Simulation summary

- Zr₂AgNi₃In₂ (P4̄m2): PBEsol (remark: without LO-TO splitting) highest Γ-point phonon frequency 215 cm-1
- C4H6N2Te2Ge (Pmmn): r²SCAN calculated minimum vertical band gap 3.199 eV